{"formula": "amorphous InGaZnO4", "case": "Zn atom (neighbours O at 1.85, 1.91, 1.96 and 2.16 Å; nearest metal Zn at 2.75 Å; 2.4 Å from the defect) at an O vacancy (charge +2; the missing O was bonded to 1 In, 1 Ga and 1 Zn; nearest metals In at 2.1 Å, Ga at 2.3 Å, Zn at 2.4 Å, In at 3.0 Å and In at 3.4 Å)", "xc": "DFT (r2SCAN)", "remark": "such values missed their lab check; a learned potential made the glass", "quadrupole coupling C_Q of ⁶⁷Zn [MHz]": 32.7, "field-gradient asymmetry η": 0.69}